Relaxed structures from a DFT study of these cases:
- an O vacancy with added N near the interface of La-doped HfO2/SiO2 on Si(001)
- an O vacancy near the interface of La-doped HfO2/SiO2 on Si(001)

They can include metastable forms and reference structures, such as a clean host or a free molecule. Learned potentials proposed many of the starting structures, and made any amorphous part.

A periodic cell (H4Hf29La4NO127Si122, charge +1), relaxed in HSE06:
287
Lattice="10.8885 0 0 0 10.8885 0 -0.2157 0.2866 38.3443" pbc="T T T"
Si 7.346 1.51 0.174
Si 6.437 6.607 0.339
Si 3.559 9.477 0.301
Si 9.248 3.969 0.482
Si 4.313 4.357 0.521
Si 1.644 7.024 0.473
Si 9.943 10.04 0.523
Si 0.686 0.954 0.635
Si 5.539 2.634 1.512
Si 5.325 8.329 1.527
Si 8.019 5.513 1.718
Si -0.004 8.217 1.671
Si 2.51 0.039 1.787
Si 8.252 0.099 1.814
Si 10.76 2.783 1.83
Si 2.782 5.527 1.856
Si 4.048 1.419 2.944
Si 9.454 6.88 2.998
Si 6.735 9.599 2.965
Si 1.327 4.147 3.082
Si 6.736 4.061 3.05
Si 4.092 6.985 3.108
Si 1.268 9.537 3.179
Si 9.451 1.489 3.259
Si 5.377 0.063 4.352
Si 2.712 2.772 4.383
Si 5.412 5.508 4.39
Si 10.82 5.526 4.388
Si 8.097 8.239 4.359
Si 10.831 0.062 4.503
Si 8.062 2.823 4.534
Si 2.68 8.233 4.5
Si 1.355 1.425 5.794
Si 6.698 1.408 5.796
Si 4.029 4.164 5.75
Si 9.485 4.188 5.801
Si 1.292 6.854 5.793
Si 6.786 6.857 5.757
Si 4.054 9.618 5.788
Si 9.438 9.579 5.779
Si 8.094 0.053 7.128
Si -0.036 2.802 7.123
Si 5.363 2.803 7.136
Si 2.664 5.493 7.128
Si 5.413 8.227 7.112
Si 10.826 8.24 7.131
Si 2.703 0.071 7.162
Si 8.137 5.536 7.161
Si 4.029 1.449 8.521
Si 9.471 1.426 8.463
Si 1.317 4.145 8.5
Si 6.755 4.151 8.485
Si 4.04 6.866 8.467
Si 9.491 6.897 8.514
Si 1.319 9.589 8.495
Si 6.758 9.588 8.496
Si -0.027 0.104 9.828
Si 5.423 0.092 9.842
Si 8.091 2.758 9.837
Si -0.025 5.529 9.84
Si 5.399 5.517 9.842
Si 2.685 8.209 9.845
Si 2.651 2.785 9.873
Si 8.121 8.246 9.86
Si 9.489 4.13 11.121
Si 4.039 4.137 11.191
Si 1.346 6.843 11.241
Si 6.764 6.873 11.21
Si 4.063 9.609 11.154
Si 9.488 9.65 11.162
Si 1.304 1.441 11.261
Si 6.733 1.436 11.276
Si 8.129 5.428 12.482
Si -0.033 8.295 12.482
Si 5.415 8.287 12.535
Si 2.741 10.95 12.543
Si 8.168 0.093 12.585
Si 5.31 2.794 12.637
Si 10.794 2.846 12.574
Si 2.707 5.427 12.603
Si 9.511 6.841 13.722
Si 6.748 4.151 13.922
Si 4.08 6.876 13.853
Si 1.344 9.63 13.862
Si 6.804 9.622 13.93
Si 9.461 1.508 13.981
Si 1.328 4.064 14.026
Si 3.948 1.421 14.074
Si 0.356 0.478 15.068
Si 0.251 5.849 15.081
Si 7.965 7.92 15.073
Si 2.512 8.031 15.127
Si 5.668 5.796 15.19
Si 5.665 0.31 15.267
Si 7.829 2.611 15.337
Si 2.023 2.18 15.37
O 1.367 6.948 15.574
O 6.821 6.895 15.646
O 6.74 1.451 15.769
O 8.899 8.373 16.345
H 5.064 5.239 16.429
H -0.035 10.91 16.42
O 10.442 5.416 16.499
O 3.228 8.544 16.518
O 5.091 10.463 16.618
O 8.324 3.359 16.721
O 2.06 2.354 17.047
Si 3.839 9.776 17.345
O 2.675 10.821 17.643
Si 9 8.327 17.932
Si 10.599 5.662 18.059
Si 8.244 3.97 18.206
Si 1.984 1.257 18.261
O 7.335 5.31 18.311
O 9.525 9.763 18.397
O 10.008 7.134 18.515
O 1.246 5.608 18.571
O 7.56 7.976 18.569
O 0.458 0.828 18.675
O 9.715 4.479 18.757
O 4.37 9.223 18.797
O 5.314 6.727 19.058
O 7.632 2.848 19.173
Si 6.933 6.607 19.191
Si 10.361 10.678 19.431
O 2.719 1.712 19.625
Si 4.371 7.858 19.69
O 5.808 0.992 19.877
Si 2.175 5.794 19.868
O 2.875 7.258 19.908
O 3.356 4.719 19.985
Si 6.638 2.291 20.305
O 0.331 9.552 20.275
O 9.395 0.553 20.442
O 5.643 3.556 20.698
O 7.398 6.567 20.74
O 2.833 10.118 20.901
O 5.112 8.461 21.019
Hf 4.828 10.592 21.012
O 1.107 5.591 21.128
O 0.716 2.922 21.197
Si 4.272 4.263 21.242
La 9.921 7.354 21.549
Si 1.396 9.753 21.509
Hf 2.263 1.71 21.574
O 7.481 2.08 21.678
Si 0.279 4.307 21.737
O 8.517 9.13 21.695
Hf 8.407 0.255 22.12
O 4.885 5.487 22.119
O 3.366 3.361 22.203
N 9.634 4.797 22.188
O 1.035 0.233 22.333
O 6.377 10.388 22.283
O 4.06 0.931 22.361
Hf 6.795 8.292 22.358
O 1.162 8.452 22.38
La 7.21 4.505 22.619
O 7.796 6.79 23.179
O 10.709 4.388 23.342
O 9.615 0.536 23.6
O 2.625 6.726 23.668
O 10.198 7.518 23.785
O 5.25 8.132 23.817
O 1.973 1.983 23.894
Hf 4.473 6.353 23.936
O 5.702 2.691 24.059
Hf 3.978 1.749 24.25
O 7.514 9.107 24.34
Hf 1.171 7.83 24.422
Hf 0.493 0.773 24.521
O 6.187 5.202 24.541
O 1.355 9.875 24.93
Hf 8.61 7.491 24.994
O 4.184 10.802 25.029
Hf 5.831 9.678 25.32
O 0.792 5.982 25.383
Hf 10.65 4.287 25.558
O 8.979 5.499 25.592
O 10.366 2.197 25.669
Hf 5.941 3.693 25.834
O 4.138 5.822 25.872
O 4.192 2.65 26.204
O 2.191 7.898 26.288
O 9.774 8.478 26.287
O 7.659 2.947 26.361
O 4.73 8.628 26.587
Hf 2.727 9.847 26.588
O 1.896 0.864 26.656
O 6.639 10.841 26.694
O 1.448 3.999 26.796
Hf 2.274 5.915 26.795
O 7.363 7.394 26.819
Hf 9.113 1.965 27.419
O 6.294 5.027 27.402
Hf 5.345 6.839 27.384
O 9.84 4.097 27.5
Hf 8.273 5.481 27.569
O 9.639 10.915 27.745
Hf 3.161 1.938 27.844
Hf 8.958 8.811 28.039
O 4.028 10.86 27.961
O 3.745 5.945 28.304
O 1.028 6.123 28.399
O 1.67 9.56 28.416
Hf 6.106 0.333 28.569
O 9.193 6.831 28.704
O 10.692 2.138 28.776
Hf 0.635 4.044 28.816
O 7.569 1.8 28.915
O 4.986 2.098 29.069
O 2.469 3.369 29.134
O 7.377 9.617 29.086
Hf 0.296 11.06 29.192
O 5.729 7.229 29.314
O 8.03 4.644 29.437
O 10.306 9.17 29.515
O 2.22 0.911 29.565
Hf 1.102 7.726 29.717
O 3.161 8.004 29.811
Hf 3.194 10.024 29.993
Hf 6.675 3.305 30.148
O 5.203 10.195 30.167
Hf 4.085 6.173 30.261
O 5.077 4.432 30.506
O -0.085 4.632 30.655
Hf 6.427 8.623 30.677
O 2.125 5.786 30.835
Hf 9.054 5.89 30.846
O 8.062 7.603 30.924
O 10.676 7.144 31.038
O -0.131 0.546 31.179
La 3.549 2.35 31.161
O 1.469 9.25 31.191
O 6.077 2.011 31.645
O 1.155 2.902 31.749
O 7.824 4.27 31.847
Si 1.305 4.677 31.807
O 5.057 7.436 31.761
O 3.291 10.913 31.86
La 9.727 8.941 32.038
Si 0.021 1.797 32.201
O 9.418 2.361 32.31
O 2.92 4.315 32.528
O 7.231 9.58 32.485
O 9.241 6.549 32.954
Si 8.447 3.397 33.074
Hf 2.257 9.714 33.088
O 0.62 5.22 33.152
Si 5.997 1.964 33.272
Si 4.593 7.44 33.337
O 3.071 7.95 33.374
O 4.782 3.032 33.588
O 0.497 1.326 33.694
O 4.755 5.864 33.748
O 5.748 0.455 33.792
Si 3.942 4.448 33.78
O 7.342 2.564 33.903
Si 10.12 5.606 33.899
O 0.27 9.732 33.873
Si 6.458 9.861 33.897
O 9.277 4.24 34.146
O 5.481 8.563 34.105
O 3.03 10.674 34.629
Si 0.018 11.086 34.789
O 3.222 4.431 35.187
O 7.37 9.897 35.241
O 9.397 0.524 35.261
O 10.503 6.181 35.345
Si 2.598 0.406 36.034
O 2.728 2.02 36.04
O 0.977 11.002 36.083
Si 2.495 3.58 36.339
Si 8.229 10.823 36.266
O 0.955 4.078 36.365
Si 0.092 5.42 36.691
O 7.243 0.984 37.048
O 3.455 10.634 37.245
H 6.862 7.411 37.447
O 9.044 9.973 37.383
O 9.69 4.992 37.536
O 0.949 6.505 37.495
H 0.825 1.787 37.662
O 3.195 3.939 37.722
O 8.029 3.119 38.217
O 5.112 5.757 38.212
O 2.423 8.474 38.245

A periodic cell (H4Hf29La4NO127Si122, charge -1), relaxed in HSE06:
287
Lattice="10.8885 0 0 0 10.8885 0 -0.2157 0.2866 38.3443" pbc="T T T"
Si 7.356 1.494 0.149
Si 6.423 6.606 0.336
Si 3.548 9.472 0.31
Si 9.25 3.971 0.463
Si 4.298 4.35 0.529
Si 1.632 7.011 0.459
Si 9.947 10.037 0.527
Si 0.682 0.953 0.633
Si 5.533 2.62 1.497
Si 5.309 8.323 1.532
Si 8.013 5.51 1.704
Si -0.009 8.209 1.669
Si 2.494 0.032 1.794
Si 8.244 0.093 1.809
Si 10.746 2.779 1.827
Si 2.767 5.525 1.858
Si 4.033 1.418 2.937
Si 6.721 4.056 3.033
Si 9.437 6.879 2.991
Si 6.719 9.598 2.961
Si 1.307 4.145 3.08
Si 4.071 6.984 3.11
Si 1.247 9.534 3.182
Si 9.431 1.488 3.254
Si 5.355 0.059 4.347
Si 2.69 2.766 4.378
Si 5.391 5.5 4.379
Si 10.796 5.521 4.384
Si 8.075 8.234 4.354
Si 10.804 0.058 4.499
Si 8.037 2.821 4.525
Si 2.657 8.231 4.499
Si 4.005 4.16 5.743
Si 6.759 6.851 5.749
Si 1.327 1.42 5.788
Si 6.671 1.407 5.788
Si 9.455 4.184 5.794
Si 1.266 6.852 5.787
Si 4.028 9.617 5.784
Si 9.41 9.576 5.775
Si 5.333 2.797 7.129
Si 10.817 2.793 7.114
Si 2.635 5.488 7.119
Si 5.381 8.218 7.104
Si 10.796 8.235 7.126
Si 8.062 10.937 7.12
Si 2.671 0.065 7.158
Si 8.105 5.529 7.155
Si 3.993 1.446 8.513
Si 9.434 1.419 8.459
Si 1.278 4.143 8.483
Si 6.722 4.145 8.481
Si 4.005 6.86 8.462
Si 9.457 6.893 8.507
Si 1.284 9.584 8.493
Si 6.72 9.584 8.482
Si 5.383 0.083 9.83
Si 10.819 0.094 9.826
Si 8.052 2.748 9.834
Si 5.359 5.508 9.835
Si 10.825 5.521 9.831
Si 2.646 8.2 9.842
Si 8.081 8.244 9.844
Si 2.604 2.782 9.854
Si 9.452 4.122 11.114
Si 4.022 9.605 11.145
Si 1.258 1.444 11.247
Si 3.983 4.131 11.175
Si 1.302 6.833 11.236
Si 6.729 6.87 11.193
Si 9.438 9.641 11.159
Si 6.686 1.424 11.269
Si 8.087 5.424 12.466
Si 5.379 8.279 12.518
Si 10.795 8.273 12.475
Si 2.69 10.952 12.523
Si 5.237 2.773 12.612
Si 10.753 2.841 12.576
Si 2.658 5.415 12.601
Si 8.12 10.975 12.587
Si 9.472 6.811 13.735
Si 4.033 6.88 13.831
Si 1.277 9.639 13.821
Si 6.671 4.145 13.864
Si 6.757 9.606 13.926
Si 9.406 1.514 13.981
Si 1.284 4.051 14.038
Si 3.882 1.409 14.074
Si 0.296 0.467 15.066
Si 0.221 5.837 15.117
Si 7.922 7.901 15.069
Si 2.463 8.061 15.08
Si 5.609 5.78 15.164
Si 5.6 0.289 15.258
Si 7.737 2.628 15.297
Si 1.964 2.168 15.405
O 1.34 6.961 15.508
O 6.771 6.867 15.604
O 6.676 1.442 15.711
O 8.861 8.345 16.323
H 5.008 5.21 16.394
O 3.151 8.609 16.445
H 10.777 10.847 16.39
O 10.5 5.411 16.549
O 8.147 3.454 16.635
O 5.036 10.459 16.605
O 1.999 2.358 17.061
Si 3.773 9.786 17.351
O 2.642 10.865 17.642
Si 8.911 8.286 17.929
Si 10.506 5.589 18.144
Si 8.095 3.963 18.179
Si 1.89 1.257 18.3
O 7.234 5.322 18.374
O 9.468 9.709 18.381
O 9.864 7.066 18.513
O 7.429 7.975 18.469
O 0.349 0.802 18.569
O 9.6 4.349 18.636
O 4.278 9.16 18.745
O 1.087 5.563 18.793
O 7.431 2.78 19.021
O 5.181 6.725 19.04
Si 6.795 6.654 19.195
Si 10.291 10.665 19.406
O 2.542 1.691 19.699
Si 4.25 7.851 19.728
O 5.622 1.015 19.859
O 2.785 7.21 19.966
O 3.191 4.643 20.128
Si 2.034 5.767 20.097
Si 6.493 2.302 20.245
O 0.306 9.585 20.241
O 9.303 0.559 20.367
O 5.576 3.618 20.637
O 7.225 6.738 20.739
O 2.833 9.91 20.842
O 5.061 8.484 20.996
Hf 4.707 10.605 21.054
O 0.61 3.14 21.269
Si 4.26 4.323 21.306
O 1.099 5.691 21.419
La 9.902 7.346 21.496
Si 1.379 9.803 21.477
O 7.39 2.087 21.57
N 9.425 5.076 21.598
O 8.422 9.174 21.647
Hf 2.112 1.99 21.664
Si 0.007 4.456 21.982
O 4.843 5.631 22.035
Hf 8.296 0.277 22.053
O 1.03 0.338 22.206
Hf 6.743 8.304 22.321
O 6.28 10.408 22.323
O 3.89 0.902 22.358
O 3.51 3.391 22.387
La 7.385 4.628 22.402
O 1.091 8.595 22.456
O 7.693 6.814 23.224
O 9.535 0.593 23.495
O 0.133 4.163 23.576
O 2.613 6.833 23.768
O 10.177 7.504 23.777
O 5.232 8.169 23.824
O 1.943 1.967 23.929
Hf 4.463 6.382 23.915
Hf 3.98 1.726 24.223
O 5.844 2.306 24.212
Hf 0.378 0.824 24.425
O 6.034 4.995 24.418
O 7.521 9.132 24.373
Hf 1.115 7.933 24.459
Hf 8.611 7.489 24.98
O 1.285 10.011 25.006
O 4.074 10.802 25.082
Hf 5.838 9.755 25.275
Hf 10.742 4.336 25.504
O 8.991 5.476 25.544
O 0.748 6.121 25.494
O 10.4 2.158 25.714
Hf 6.002 3.579 25.777
O 4.167 5.989 25.884
O 4.167 2.671 26.199
O 2.212 8.012 26.311
O 9.814 8.48 26.271
O 7.769 3.082 26.496
O 4.842 8.692 26.61
Hf 2.768 9.91 26.614
O 6.643 10.947 26.64
O 1.548 4.076 26.796
Hf 2.313 6.011 26.776
O 7.421 7.326 26.817
O 1.811 0.809 27.081
O 6.261 5.009 27.331
Hf 5.406 6.861 27.359
Hf 9.227 2.006 27.457
O 9.928 4.113 27.532
Hf 8.263 5.374 27.491
O 9.721 10.934 27.747
Hf 3.262 1.968 27.914
Hf 9.061 8.733 28.048
O 4.121 10.878 28.003
O 3.778 6.025 28.322
O 1.11 6.176 28.429
Hf 6.208 0.323 28.543
O 1.855 9.503 28.528
O 9.219 6.746 28.68
O -0.091 2.174 28.805
Hf 0.723 4.091 28.781
O 7.65 1.763 28.958
O 7.442 9.568 29.009
Hf 0.466 11.083 29.033
O 5.086 2.106 29.095
O 2.554 3.388 29.173
O 5.815 7.196 29.327
O 8.028 4.618 29.415
O 10.459 9.158 29.453
O 2.368 0.929 29.694
Hf 1.249 7.726 29.765
O 3.297 8.018 30.007
Hf 3.333 10.04 30.038
Hf 6.733 3.263 30.147
O 5.334 10.207 30.191
Hf 4.187 6.148 30.259
O 5.13 4.394 30.551
Hf 6.51 8.596 30.649
O -0.018 4.63 30.66
Hf 9.118 5.893 30.761
O 2.219 5.756 30.856
O 8.184 7.653 30.883
O -0.146 7.133 30.999
O -0.019 0.529 31.096
La 3.621 2.348 31.201
O 1.498 9.195 31.314
O 6.122 1.993 31.687
O 1.22 2.902 31.778
O 7.904 4.236 31.825
Si 1.363 4.669 31.803
O 5.217 7.369 31.801
La 9.863 8.986 31.938
O 3.414 10.838 31.938
Si 0.094 1.756 32.139
O 9.479 2.294 32.283
O 7.307 9.578 32.485
O 2.992 4.295 32.582
O 9.286 6.523 32.906
Si 8.532 3.36 33.036
Hf 2.343 9.643 33.112
O 0.707 5.245 33.157
Si 6.073 1.95 33.304
Si 4.715 7.399 33.352
O 3.188 7.893 33.41
O 0.547 1.278 33.655
O 4.864 3.012 33.675
O 5.836 0.443 33.846
Si 4.024 4.433 33.813
Si 10.171 5.597 33.843
O 4.864 5.83 33.812
O 7.434 2.549 33.908
O 0.332 9.685 33.918
Si 6.538 9.841 33.887
O 9.382 4.199 34.103
O 5.577 8.538 34.134
O 3.097 10.651 34.675
Si 0.076 11.062 34.767
O 3.289 4.436 35.228
O 9.462 0.524 35.277
O 10.507 6.17 35.32
O 7.44 9.867 35.252
Si 2.632 0.406 36.038
O 2.766 2.021 36.078
O 1.013 11.02 36.092
Si 8.285 10.813 36.245
Si 2.516 3.583 36.334
O 0.972 4.073 36.349
Si 0.095 5.409 36.65
O 7.289 0.975 37.041
O 3.47 10.649 37.288
H 6.837 7.417 37.443
O 9.068 9.964 37.395
O 9.702 4.975 37.521
O 0.935 6.493 37.489
H 0.816 1.788 37.661
O 3.154 3.943 37.756
O 8.013 3.126 38.225
O 5.098 5.753 38.226
O 2.415 8.467 38.254

A periodic cell (H4Hf29La4NO127Si122, net moment 1 μB), relaxed in HSE06:
287
Lattice="10.8885 0 0 0 10.8885 0 -0.2157 0.2866 38.3443" pbc="T T T"
Si 7.356 1.5 0.16
Si 6.432 6.605 0.339
Si 3.559 9.473 0.304
Si 9.255 3.968 0.471
Si 4.309 4.351 0.529
Si 1.643 7.016 0.47
Si 9.948 10.036 0.525
Si 0.687 0.952 0.633
Si 5.541 2.625 1.506
Si 5.32 8.324 1.531
Si 8.021 5.51 1.71
Si -0.003 8.212 1.672
Si 2.507 0.035 1.788
Si 8.252 0.094 1.812
Si 10.756 2.779 1.829
Si 2.779 5.525 1.861
Si 4.043 1.418 2.941
Si 6.733 4.058 3.042
Si 9.448 6.879 2.996
Si 6.73 9.598 2.965
Si 1.319 4.145 3.083
Si 4.085 6.984 3.112
Si 1.262 9.536 3.18
Si 9.444 1.487 3.257
Si 5.368 0.061 4.351
Si 2.704 2.768 4.382
Si 5.405 5.503 4.386
Si 10.81 5.523 4.388
Si 8.088 8.236 4.358
Si 10.82 0.059 4.502
Si 8.053 2.822 4.531
Si 2.671 8.232 4.501
Si 4.019 4.162 5.748
Si 1.342 1.422 5.793
Si 6.686 1.408 5.794
Si 9.471 4.186 5.8
Si 1.28 6.853 5.792
Si 6.774 6.854 5.755
Si 4.043 9.618 5.788
Si 9.426 9.578 5.778
Si 5.349 2.8 7.135
Si 10.835 2.797 7.12
Si 2.651 5.49 7.125
Si 5.398 8.223 7.11
Si 10.812 8.237 7.13
Si 8.079 10.939 7.126
Si 2.687 0.068 7.163
Si 8.122 5.532 7.161
Si 4.011 1.448 8.519
Si 9.453 1.423 8.464
Si 1.298 4.144 8.493
Si 6.739 4.149 8.486
Si 4.022 6.864 8.467
Si 9.474 6.896 8.513
Si 1.301 9.587 8.497
Si 6.739 9.586 8.491
Si -0.048 0.099 9.831
Si 5.403 0.088 9.837
Si 8.071 2.754 9.839
Si -0.044 5.526 9.838
Si 5.378 5.513 9.842
Si 2.665 8.205 9.847
Si 2.627 2.783 9.865
Si 8.1 8.246 9.854
Si 9.47 4.127 11.12
Si 4.008 4.134 11.185
Si 1.323 6.838 11.241
Si 6.746 6.874 11.204
Si 4.041 9.609 11.151
Si 9.461 9.646 11.164
Si 1.279 1.444 11.258
Si 6.707 1.431 11.275
Si 8.107 5.428 12.476
Si -0.065 8.283 12.482
Si 5.395 8.285 12.528
Si 2.714 10.952 12.537
Si 5.27 2.783 12.626
Si 10.772 2.845 12.58
Si 2.679 5.421 12.606
Si 8.142 10.981 12.589
Si 9.491 6.826 13.735
Si 4.053 6.88 13.842
Si 1.307 9.636 13.844
Si 6.705 4.15 13.891
Si 6.776 9.617 13.93
Si 9.43 1.514 13.986
Si 1.302 4.059 14.04
Si 3.911 1.417 14.08
Si 0.322 0.473 15.07
Si 0.233 5.844 15.111
Si 7.941 7.915 15.071
Si 2.484 8.046 15.105
Si 5.636 5.791 15.176
Si 5.629 0.302 15.267
Si 7.777 2.625 15.319
Si 1.99 2.175 15.397
O 1.352 6.955 15.549
O 6.796 6.881 15.624
O 6.704 1.45 15.744
O 8.877 8.369 16.333
H 5.034 5.226 16.41
H -0.081 10.875 16.405
O 10.468 5.417 16.538
O 3.19 8.577 16.479
O 5.061 10.464 16.617
O 8.224 3.423 16.677
O 2.024 2.358 17.064
Si 3.8 9.783 17.348
O 2.649 10.844 17.633
Si 8.928 8.313 17.931
Si 10.527 5.632 18.117
Si 8.136 3.977 18.193
Si 1.925 1.251 18.283
O 7.242 5.32 18.349
O 9.47 9.736 18.409
O 9.904 7.107 18.526
O 7.456 7.982 18.491
O 0.388 0.809 18.612
O 9.617 4.431 18.714
O 1.128 5.592 18.73
O 4.306 9.195 18.773
O 5.199 6.732 19.031
O 7.501 2.81 19.084
Si 6.816 6.647 19.178
Si 10.319 10.672 19.424
O 2.61 1.674 19.677
Si 4.277 7.861 19.716
O 5.698 0.995 19.862
Si 2.071 5.781 20.029
O 2.803 7.234 19.966
O 3.245 4.681 20.073
Si 6.546 2.287 20.269
O 0.32 9.568 20.258
O 9.355 0.565 20.416
O 5.588 3.578 20.672
O 7.251 6.692 20.727
O 2.853 9.933 20.884
O 5.084 8.464 21.004
Hf 4.758 10.59 21.041
O 0.657 3.067 21.241
Si 4.247 4.292 21.281
O 1.092 5.651 21.334
La 9.934 7.404 21.5
Si 1.396 9.772 21.495
Hf 2.163 1.886 21.634
O 7.424 2.082 21.615
N 9.444 4.931 21.631
O 8.471 9.162 21.651
Si 0.126 4.383 21.952
Hf 8.35 0.27 22.091
O 4.869 5.55 22.086
O 1.047 0.288 22.255
O 3.962 0.919 22.346
O 3.433 3.389 22.325
Hf 6.777 8.278 22.312
O 6.329 10.388 22.306
O 1.09 8.534 22.434
La 7.226 4.553 22.506
O 7.794 6.779 23.151
O 9.59 0.564 23.543
O 0.111 4.218 23.547
O 2.609 6.805 23.747
O 10.194 7.442 23.756
O 5.264 8.133 23.807
O 1.977 1.959 23.917
Hf 4.458 6.373 23.931
O 5.774 2.578 24.073
Hf 3.997 1.745 24.225
O 7.538 9.091 24.335
Hf 0.445 0.802 24.486
O 6.15 5.155 24.484
Hf 1.12 7.888 24.468
Hf 8.617 7.456 24.967
O 1.328 9.942 24.966
O 4.172 10.803 25.038
Hf 5.862 9.698 25.286
Hf 10.723 4.313 25.516
O 0.745 6.087 25.497
O 8.982 5.463 25.569
O 10.396 2.166 25.707
Hf 5.997 3.655 25.793
O 4.162 5.889 25.878
O 4.223 2.66 26.191
O 9.82 8.463 26.236
O 2.22 7.964 26.312
O 7.709 2.956 26.406
O 4.803 8.647 26.582
Hf 2.775 9.89 26.586
O 6.671 10.865 26.663
O 1.912 0.865 26.801
O 1.518 4.04 26.792
Hf 2.304 5.971 26.792
O 7.419 7.374 26.814
Hf 9.184 1.981 27.428
O 6.317 5.022 27.358
Hf 5.395 6.843 27.364
O 9.885 4.091 27.528
Hf 8.304 5.446 27.544
O 9.703 10.911 27.739
Hf 3.235 1.958 27.862
Hf 9.029 8.788 28.006
O 4.096 10.867 27.977
O 3.786 5.973 28.307
O 1.092 6.143 28.43
O 1.761 9.554 28.457
Hf 6.179 0.325 28.55
O 9.235 6.807 28.688
O -0.124 2.142 28.791
Hf 0.693 4.057 28.794
O 7.63 1.778 28.941
O 7.434 9.587 29.043
O 5.06 2.102 29.079
O 2.528 3.375 29.147
Hf 0.381 11.065 29.146
O 5.787 7.214 29.31
O 8.039 4.645 29.433
O 10.381 9.161 29.485
O 2.301 0.919 29.611
Hf 1.176 7.737 29.728
O 3.231 8.011 29.877
Hf 3.276 10.032 30
Hf 6.717 3.284 30.143
O 5.285 10.198 30.169
Hf 4.145 6.161 30.253
O 5.115 4.414 30.526
Hf 6.485 8.606 30.65
O -0.032 4.63 30.654
Hf 9.104 5.888 30.813
O 2.197 5.765 30.859
O 8.131 7.614 30.912
O -0.159 7.14 31.025
O -0.076 0.533 31.154
La 3.597 2.35 31.169
O 1.504 9.241 31.23
O 6.114 2.007 31.664
O 1.198 2.894 31.758
O 7.88 4.257 31.84
Si 1.35 4.667 31.808
O 5.14 7.41 31.769
O 3.369 10.884 31.885
La 9.797 8.956 31.99
Si 0.067 1.778 32.18
O 9.461 2.334 32.306
O 7.284 9.577 32.48
O 2.958 4.286 32.567
O 9.281 6.538 32.934
Si 8.499 3.382 33.062
Hf 2.311 9.691 33.085
O 0.671 5.221 33.156
Si 6.046 1.957 33.286
Si 4.659 7.424 33.333
O 3.136 7.933 33.379
O 4.837 3.023 33.632
O 0.535 1.305 33.682
O 5.803 0.448 33.811
Si 3.993 4.437 33.798
O 4.809 5.851 33.767
O 7.398 2.556 33.907
Si 10.158 5.6 33.877
O 0.313 9.711 33.886
Si 6.509 9.849 33.885
O 9.333 4.224 34.135
O 5.538 8.55 34.11
O 3.073 10.667 34.643
Si 0.058 11.07 34.778
O 3.28 4.432 35.217
O 7.413 9.881 35.242
O 9.44 0.518 35.27
O 10.52 6.178 35.335
Si 2.626 0.403 36.032
O 2.754 2.017 36.06
O 1.006 11.001 36.087
Si 2.517 3.579 36.338
Si 8.264 10.814 36.254
O 0.975 4.075 36.352
Si 0.104 5.412 36.672
O 7.274 0.977 37.043
O 3.473 10.635 37.262
H 6.851 7.413 37.446
O 9.06 9.964 37.389
O 9.705 4.977 37.527
O 0.95 6.494 37.498
H 0.822 1.785 37.659
O 3.176 3.934 37.747
O 8.025 3.121 38.22
O 5.106 5.753 38.221
O 2.423 8.469 38.252
